{"formula": "Mg2Hg5Te7", "sg": "Cm", "case": "neutral Mg vacancy (site 2 of 2), 42-atom cell, from the pure elements", "xc": "r2SCAN", "remark": "doubtful", "formation energy E_f [eV]": 3.90}
{"formula": "Ti10VSb5", "sg": "C2, #5", "case": "neutral antimony monovacancy (v_Sb) (next to 10 Ti), 32 atoms per supercell, pure elements as reference", "xc": "HSE06", "remark": "doubtful: it includes the strain energy of another functional's geometry", "formation energy E_f [eV]": 4.22}
{"formula": "V2W2CN3", "sg": "Fmm2, #42", "case": "neutral vanadium monovacancy (v_V), 24 atoms per supercell, pure elements as reference", "xc": "HSE06", "remark": "doubtful: it includes the strain energy of another functional's geometry", "formation energy E_f [eV]": 4.55}
{"formula": "MgLaNi2Ga2", "sg": "P-3m1, #164", "case": "neutral gallium monovacancy (V_Ga), 24 atoms per supercell, pure elements as reference", "xc": "PBEsol", "formation energy E_f [eV]": 2.28}
{"formula": "Al4P2AsSb", "sg": "Amm2, #38", "case": "neutral phosphorus monovacancy (V_P), 48 atoms per supercell, pure elements as reference", "xc": "PBEsol", "formation energy E_f [eV]": 3.38}
{"formula": "Mg5Zn3O8", "sg": "P3m1, #156", "case": "neutral magnesium monovacancy (V_Mg) (site 2 of 5), 48 atoms per supercell, pure elements as reference", "xc": "PBEsol", "remark": "doubtful", "formation energy E_f [eV]": 8.15}
{"formula": "rhombohedral Y2Fe17", "sg": "R-3m, #166", "case": "neutral iron monovacancy (V_Fe) (13-fold site), 38-atom supercell, Y-rich conditions", "xc": "PBEsol", "formation energy E_f [eV]": 1.98}
{"formula": "Ti2NbSn", "sg": "Fm-3m", "case": "neutral Ti vacancy, 32-atom cell, from the pure elements", "xc": "HSE06", "remark": "doubtful: it includes the strain energy of another functional's geometry", "formation energy E_f [eV]": 2.12}
{"formula": "Sn2WMoS8", "sg": "P3m1", "case": "neutral S-on-Sn antisite (site 1 of 2), 36-atom cell, from the pure elements", "xc": "TM", "remark": "doubtful: it includes the strain energy of another functional's geometry", "formation energy E_f [eV]": 1.92}
{"formula": "Li3LaAt6", "sg": "C2", "case": "neutral Li vacancy (site 3 of 3), 30-atom cell, from the pure elements", "xc": "r2SCAN", "formation energy E_f [eV]": 3.07}
{"formula": "MgPtAl5", "sg": "P4/mmm, #123", "case": "neutral antisite aluminum on the magnesium sublattice (Al_Mg), 28 atoms per supercell, pure elements as reference", "xc": "HSE06", "remark": "doubtful: it includes the strain energy of another functional's geometry", "formation energy E_f [eV]": 0.38}
{"formula": "Mg2SeI2", "case": "neutral selenium monovacancy (V_Se) in a sheet, 35 atoms per supercell, pure elements as reference", "xc": "SevenNet-0 (machine-learned potential)", "formation energy E_f [eV]": 2.14}
{"formula": "Al5BN3As3", "sg": "P3m1, #156", "case": "neutral nitrogen monovacancy (V_N) (site 1 of 3), 48 atoms per supercell, pure elements as reference", "xc": "LDA", "remark": "doubtful: it includes the strain energy of another functional's geometry", "formation energy E_f [eV]": 3.76}
{"formula": "CaLa5S8", "sg": "I-4, #82", "case": "neutral antisite calcium on the lanthanum sublattice (Ca_La) (site 1 of 2), 28 atoms per supercell, pure elements as reference", "xc": "r2SCAN", "formation energy E_f [eV]": -0.10}
{"formula": "PtPd4Ni4", "sg": "I4/mmm, #139", "case": "neutral nickel monovacancy (V_Ni), 27 atoms per supercell, pure elements as reference", "xc": "r2SCAN", "formation energy E_f [eV]": 1.16}
{"formula": "K2ZnTe2", "sg": "C2/c", "case": "neutral Cu interstitial, 30-atom cell, from the pure elements", "xc": "LDA", "remark": "doubtful: it includes the strain energy of another functional's geometry", "formation energy E_f [eV]": 2.00}
{"formula": "Zn2SeTe", "sg": "Pmm2, #25", "case": "neutral selenium monovacancy (V_Se) (site 2 of 2), 24 atoms per supercell, pure elements as reference", "xc": "MACE-MPA-0 (machine-learned potential)", "formation energy E_f [eV]": 3.36}
{"formula": "Nb4VSi3", "sg": "C2/c, #15", "case": "neutral silicon monovacancy (v_Si) (next to 8 Nb and 2 V), 32 atoms per supercell, pure elements as reference", "xc": "PBEsol", "formation energy E_f [eV]": 4.43}
{"formula": "Zr5TaZn4", "sg": "P4/mmm, #123", "case": "neutral antisite tantalum on the zinc sublattice (Ta_Zn) (next to 6 Zn and 8 Zr), 40 atoms per supercell, pure elements as reference", "xc": "r2SCAN", "formation energy E_f [eV]": 1.00}
{"formula": "tetragonal PdO", "sg": "P42/mmc, #131", "case": "neutral interstitial fluorine atom (F_i), 32-atom supercell, O-rich conditions", "xc": "vdW-DF2", "remark": "doubtful: it includes the strain energy of another functional's geometry", "formation energy E_f [eV]": 0.47}
{"formula": "HfZr2Se3Te3", "sg": "P3m1, #156", "case": "neutral tellurium monovacancy (V_Te) (site 2 of 3), 36 atoms per supercell, pure elements as reference", "xc": "rVV10", "formation energy E_f [eV]": 2.81}
{"formula": "BaGaAlS4", "sg": "P4/nbm, #125", "case": "neutral antisite gallium on the aluminum sublattice (Ga_Al), 28 atoms per supercell, pure elements as reference", "xc": "r²SCAN+D3(BJ)", "formation energy E_f [eV]": 1.11}
{"formula": "Hf5MoSi4", "sg": "P4/m, #83", "case": "neutral native molybdenum interstitial (Mo_i), 30 atoms per supercell, pure elements as reference", "xc": "MS1", "remark": "doubtful: it includes the strain energy of another functional's geometry", "formation energy E_f [eV]": 4.19}
{"formula": "Ba2IrO6", "sg": "P63mc", "case": "neutral Ir vacancy, 54-atom cell, from the pure elements", "xc": "HSE06", "remark": "doubtful: it includes the strain energy of another functional's geometry", "formation energy E_f [eV]": 8.98}
{"formula": "Mg5In", "sg": "Cmmm, #65", "case": "neutral antisite magnesium on the indium sublattice (Mg_In), 36-atom supercell, In-rich conditions", "xc": "MACE-MPA-0 (machine-learned potential)", "formation energy E_f [eV]": 0.43}
{"formula": "Y4BiAs2Se", "sg": "P2/m, #10", "case": "neutral native bismuth interstitial (Bi_i), 32 atoms per supercell, pure elements as reference", "xc": "PET-OMat-S (machine-learned potential)", "formation energy E_f [eV]": 3.34}
{"formula": "Ta4NbMo3", "sg": "Pmmm", "case": "neutral Ta-on-Nb antisite, 32-atom cell, from the pure elements", "xc": "PET-OMAD-S (machine-learned potential)", "formation energy E_f [eV]": -0.02}
{"formula": "Bi2Sb2S3Te3", "case": "neutral antisite bismuth on the tellurium sublattice (Bi_Te) (next to 2 Bi and 1 Sb) in a sheet, 20 atoms per supercell, pure elements as reference", "xc": "LDA", "remark": "doubtful: it includes the strain energy of another functional's geometry", "formation energy E_f [eV]": 1.13}
{"formula": "Pt3SeS3Te2", "sg": "P3m1, #156", "case": "neutral native sulfur interstitial (S_i), 36 atoms per supercell, pure elements as reference", "xc": "PET-MAD-S 1.6 (machine-learned potential)", "remark": "doubtful: it includes the strain energy of another functional's geometry", "formation energy E_f [eV]": 1.94}
{"formula": "YAg6Al4", "sg": "P-6m2, #187", "case": "neutral aluminum monovacancy (V_Al) (10-fold site), 33 atoms per supercell, pure elements as reference", "xc": "r2SCAN", "remark": "doubtful", "formation energy E_f [eV]": 1.27}
{"formula": "Pd3NiS4", "sg": "P42/m, #84", "case": "neutral palladium monovacancy (V_Pd) (site 1 of 2), 32 atoms per supercell, pure elements as reference", "xc": "LDA", "remark": "doubtful: it includes the strain energy of another functional's geometry", "formation energy E_f [eV]": 2.44}
{"formula": "Ta2RhC", "sg": "R-3m, #166", "case": "neutral carbon monovacancy (V_C), 28 atoms per supercell, pure elements as reference", "xc": "MS-B86bl", "remark": "doubtful: it includes the strain energy of another functional's geometry", "formation energy E_f [eV]": 2.32}